At the ωB97M-V//r2SCAN+rVV10 level, the reaction PH3(g) + H* → PH2* + H2(g) (exchange with a surface group; the two bonds swap partners) at a surface Si atom on H-covered Si(001)-2×1 (2.36 nm² cell) (remark: not checked against measurements) shows an Ea from the adsorbed state of 2.60 eV, an apparent activation energy (TS relative to the separated reactants) of 2.31 eV, an Eb,rev referenced to the adsorbed products of 2.57 eV and an Ea,overall incl. desorption (largest energy increase from any state to a later one) of 2.60 eV.
At the HSE06-D3(BJ)//r2SCAN+rVV10 level, the reaction N-SiH(NMe2)2* + H → N-SiH(NMe2)(NMeCH2)* + H2 (hydrogen abstraction by a radical; following N-H* + SiH(NMe2)3 → N-SiH(NMe2)2* + HNMe2; the grafted Si is bonded to one NH of the surface) on (0001) surface of β-Si₃N₄ covered by 6.0 NH₂ and 6.0 NH per nm² (in-plane supercell area 1.50 nm²) (remark: not checked against measurements) shows an Ea from the adsorbed state of 0.01 eV, an apparent activation energy (TS relative to the separated reactants) of 0.06 eV, an Eb,rev referenced to the adsorbed products of 0.55 eV and an Ea,overall incl. desorption (largest energy increase from any state to a later one) of 0.06 eV.
According to rev-vdW-DF2//r2SCAN+rVV10, the reaction O-H* + WF6 → O-WF5* + HF on model Ru native oxide: disordered RuO₂ overlayer on Ru(0001), 3.8 OH per nm² (in-plane cell area 1.57 nm²) (remark: r2SCAN+rVV10 missed its lab check on barriers; a lower path may exist; includes a rearrangement of the surface; its electronic state is in doubt; one patch of a glass that a learned potential made) has an activation barrier relative to the adsorbed state of 0.79 eV.
According to rev-vdW-DF2//r2SCAN+rVV10, the reaction CH4(g) → CH3* + H* (dissociative adsorption; CH3 goes to the Ga adatom and H to the N rest atom) at an adatom and the nearest rest atom (bare Ga and bare N) on Ga-adatom-stabilized clean GaN(000-1)-(2×2) surface (in-plane supercell area 1.05 nm²) (remark: r2SCAN+rVV10 missed its lab check on barriers) has an Ea from the adsorbed state of 0.96 eV, an apparent activation energy (TS relative to the separated reactants) of 0.83 eV, an activation energy for the back reaction of 3.15 eV and an overall activation energy, largest rise from any state to a later one of 0.96 eV.
According to rev-vdW-DF2//r2SCAN+rVV10, the reaction O-H* + Si(nPr)Cl3 → O-Si(nPr)Cl2* + HCl (first ligand exchange) on hydroxylated α-Al₂O₃ substrate, (0001) face, bridging OH site density 15.3 nm⁻² (in-plane supercell area 1.37 nm²) (remark: r2SCAN+rVV10 missed its lab check on barriers) has an Ea from the adsorbed state of 1.11 eV, an apparent activation energy (TS relative to the separated reactants) of 0.49 eV, an activation energy of the reverse reaction starting from an intermediate of 1.19 eV and an Ea,overall incl. desorption (largest energy increase from any state to a later one) of 1.11 eV.
At the RPBE//r2SCAN+rVV10 level, the etch step (*O)3SiF + FNO(g) → (*O)2SiF2 + *ONO (FNO breaking the Si-O back bond) on α-cristobalite SiO₂(101) with 4.9 Q3 silanols per nm² (1.63 nm² slab cell) (remark: r2SCAN+rVV10 missed its lab check on barriers; a lower path may exist) shows an Ea from the adsorbed state of 1.19 eV, an energy of the transition state relative to the isolated reactants of 1.06 eV, an energy barrier for the back reaction of -0.11 eV and an overall energy barrier (largest energy rise from any state to any later state) of 1.34 eV.
According to RPBE//r2SCAN+rVV10, the etch step (*Si)2(*SiH)GeH + Cl2(g) → (*Si)2GeHCl + *SiHCl (Cl2 breaking the Ge-Si dimer bond) on H-terminated Si₀.₅Ge₀.₅(100)-(2×1) surface with one H per dimer atom (site with one Ge atom initially bonded to one H (1.54 Å) and three Si (2.40, 2.41, 2.44 Å), 1.22 nm² surface cell) (remark: r2SCAN+rVV10 missed its lab check on barriers; a lower path may exist; one random arrangement of the alloy) has an Ea from the adsorbed state of 0.33 eV, an energy of the transition state relative to the isolated reactants of 0.42 eV, an energy barrier for the back reaction of 2.75 eV and an overall energy barrier (largest energy rise from any state to any later state) of 0.42 eV.
According to r2SCAN+rVV10, the reaction H* + H* → H2(g) (recombinative desorption) at neighbouring atoms of two dimers in one row (Ge-H and Ge-H) on otherwise clean Ge(001)-(2×1) with the first atom dimerised to one B atom (in-plane supercell area 2.56 nm²) (remark: this method missed its lab check on barriers) has an Ea of 1.59 eV and an Eb,rev referenced to the adsorbed products of 0.53 eV.
At the ωB97M-V//r2SCAN+rVV10 with a CCSD(T) cluster correction level, the reaction SiCl2(g) + Cl* → SiCl3* (insertion in a surface bond) at a surface Si atom on Si(001)-(2×1)-Cl surface, one C atom located just below the surface reaction site (in-plane supercell area 2.36 nm²) (remark: not checked against measurements) shows an Ea from the adsorbed state of 0.48 eV, an apparent activation energy (TS relative to the separated reactants) of 0.17 eV, an activation energy for the back reaction of 1.47 eV and an overall activation energy, largest rise from any state to a later one of 0.48 eV.
According to r2SCAN+rVV10, the reaction O-H* + O-GaMe2* → (O)2GaMe* + CH4 (later ligand exchange; following O-H* + GaMe3 → O-GaMe2* + CH4; the grafted Ga is bonded to two O of the surface) on amorphous InGaZnO4 with 6.9 OH per nm² (1.16 nm² cell) (remark: this method missed its lab check on barriers; one patch of a glass that a learned potential made; other bonds change too) has an Ea of 1.32 eV, an Eb,rev referenced to the adsorbed products of 0.97 eV and an Ea,overall incl. desorption (largest energy increase from any state to a later one) of 1.32 eV.
According to optB88-vdW//r2SCAN+rVV10, the reaction OH* + EtOH → OEt* + H2O (EtOH = ethanol) on amorphous HfO₂ with 6.7 OH per 100 Å² of surface (in-plane cell area 1.19 nm²) (remark: r2SCAN+rVV10 missed its lab check on barriers; one patch of a glass that a learned potential made) has an activation barrier relative to the adsorbed state of 0.59 eV and an apparent barrier (transition state vs. separated reactants) of -0.61 eV.
At the RPBE//r2SCAN+rVV10 level, the reaction ethanedithiol → C2H5S2* + H* (by S-H scission, on the surface's metal atoms; ethanedithiol = 1,2-ethanedithiol) on bare TiN(100) (1.16 nm² cell) (remark: r2SCAN+rVV10 missed its lab check on barriers; a structure isn't fully relaxed; its electronic state is in doubt) shows an activation barrier relative to the adsorbed state of 0.71 eV.